low-density amorphous structure of InGaZnO4 at 5.53 grams per cubic centimetre, O atom (bonded to 1 In and 2 Ga; 2.66 Å from the defect) at interstitial H (charge -1; as H on metal; nearest metals In at 1.7 Å, Ga at 2.9 Å, In at 2.9 Å, Ga at 3.4 Å and Ga at 3.5 Å) by r2SCAN (remark: not checked against measurements; a learned potential made the glass; usually not the lowest form at this charge; includes a lasting rearrangement of the glass; without the cell's charged background, about 0.2 eV higher per unit of positive charge; with the core hole its sign may differ) => initial-state ΔBE(O 1s) vs. the O mean in the defect-free film 0.42 eV, initial-state O 1s core-level binding energy shift relative to the same atom in the defect-free structure -0.05 eV